DFT results

crystal & system & theory & remark & result \\
\hline
HfO$_{2}$/GaAs(110) interface with a nearby oxygen vacancy & in amorphous HfO$_{2}$, 5.4 Å from interface 1, where the upper (110) face of GaAs meets HfO$_{2}$, with 3 bonds to Hf & DFT-HSE06 & one site in one model; a metastable level; the glass itself may hold the carrier; this method missed its lab check; includes rebonding & vertical level above valence band of GaAs (charge 0 to +1) -0.41 eV; relaxation energy after the vertical transition (charge 0 to +1) 1.46 eV; mass-weighted displacement ΔQ between the charge states (+1/0) 25.4 amu^½ Å \\
As on Ga's site near the interface of Al2O3 on As-terminated GaAs(001) & 2.5 Å into the GaAs from interface 2, the lower As-terminated (001) face of GaAs against Al2O3, at a site bonded to 4 As & DFT-HSE06 & one site in one model; a metastable level; this method missed its lab check; includes rebonding & vertical level above valence band of GaAs (charge +1 to 0) 0.67 eV; relaxation energy after the vertical transition (charge +1 to 0) 0.55 eV; mass-weighted displacement ΔQ between the charge states (+1/0) 11.4 amu^½ Å \\